First-principles data

- cubic Y2O3 (space group Ia-3, cubic), O_{i} center, charge -1, spin 1/2, about C1 symmetry, nucleus: O with 4 Y at 2.24 to 2.34 Å and 1 O at 2.29 Å, 2.29 Å from the atom with the most spin: HSE06 (remark: this charge is never the stable one) isotropic ¹⁷O hyperfine coupling a -55.7 MHz, axial ¹⁷O hyperfine coupling b (A∥ = a + 2b) -42.8 MHz, quadrupole coupling eQVzz/h of ¹⁷O -3.86 MHz, field-gradient asymmetry η 0.34, net spin on the atom (in its Voronoi cell) 0.261 electrons, net s spin on the atom (in its PAW sphere) 0.009 electrons
- Pca2₁ Hf0.5Zr0.5O2 with 6.25% Ga on cation sites, compensated by vacancies on 1.56% of O sites, biaxially strained (-1%) (001) film, one Hf15Zr15Ga2O63 special quasi-random supercell, monodomain state, direction 1 the long axis and direction 3 the polar axis, with P measured from fluorite: LDA (remark: not checked against measurements) piezoelectric constant e33 -0.87 C/m², piezoelectric constant e31 -0.31 C/m², piezoelectric constant e32 -1.39 C/m², piezoelectric constant e15 0.03 C/m², piezoelectric constant e24 1.03 C/m²
- gas-phase reaction InF3 + N2H4 → In(NH2NH)F2 + HF: collision-limit rate theory on PW6B95-D3(BJ)//ωB97X-D3(BJ) (remark: the same calculation in ωB97M-V missed its lab check on rates; no saddle was found, and the real rate may be far lower; the pair may be trapped as a complex) log10 of an upper bound on the rate constant in cm³ molecule⁻¹ s⁻¹ (100 °C, high-pressure limit) -13.5, log10 of an upper bound on the rate constant in cm³ molecule⁻¹ s⁻¹ (200 °C, high-pressure limit) -12.6, log10 of an upper bound on the rate constant in cm³ molecule⁻¹ s⁻¹ (300 °C, high-pressure limit) -11.9, log10 of an upper bound on the rate constant in cm³ molecule⁻¹ s⁻¹ (400 °C, high-pressure limit) -11.5
- uncovered (110) face of molybdenum, surface Mo atom (bonded to 10 Mo, and to Cl and Si of the adsorbate; 0.1 Å above the adsorbate-free surface's top heavy atom) beside the adsorbed product of the step SiH2Cl* → SiH2* + Cl* (earlier: SiH2Cl2 dissociates at its bond to Cl), adsorbate coverage of 0.89 per nm²: PBEsol ΔSCF on r2SCAN+rVV10 geometries (remark: its lab check passed, but had no case like this; the product may have lower forms) core-level Mo 3d5/2 binding energy (from the Fermi level, calibrated to one measured line) 227.86 eV, core-level Mo 3d5/2 binding-energy shift (relative to the substrate's own line) -0.04 eV
- gas-phase dissociative ionization e⁻ + BMe(OMe)2 → B(OMe)2 + CH3⁺ + 2 e⁻: B2GP-PLYP-D3(BJ)//ωB97X-D3(BJ) (remark: not checked against measurements) thermochemical threshold energy at 0 K 14.18 eV
- M-phase (P21/c) HfO2 (001) film with 5 layers of metal ions and vacuum on both sides, no adsorbates: r2SCAN+rVV10 (remark: not checked against measurements; the k-mesh can miss a band edge) ionisation energy (mean of both faces) 7.39 eV, electron affinity (mean of both faces) 3.21 eV, calculated band gap (counting any surface states) 4.18 eV
- ZrCl4 on bare θ-TaN(0001) with an Ta outermost layer, coverage 1.12 per nm², reacted: split into ZrCl2 (on Ta) and 2 × Cl (on Ta), 2 Zr-Cl bonds opened: vdW-DF2 (remark: the same calculation in r2SCAN+rVV10 missed its lab check; the surface is metastable, as it has a lower form; other products may be lower) reactive adsorption energy from the gas (negative if exothermic) -2.74 eV
- amorphous In-Ga-Zn oxide (In:Ga:Zn = 1:3:2), O atom (bonded to 2 In and 1 Ga at 1.85 to 2.09 Å), defect-free, quenched sample 4: r2SCAN with semicore states (remark: such values missed their lab check; a learned potential made the glass) quadrupole coupling C_Q of ¹⁷O 4.44 MHz